First-principles data

CuPd (space group Pmmn, no. 59)
functional: EAM (force field)
VRH shear modulus G: 36.44 GPa
Young's modulus E in the Hill approximation: 101.3 GPa
Poisson's ratio (Voigt–Reuss–Hill average): 0.390
polycrystalline longitudinal elastic wave velocity v_l: 4.402 km s⁻¹
transverse wave speed c_T in a polycrystalline solid: 1.868 km s⁻¹
Debye temperature Θ_D from the average sound velocity: 263.9 K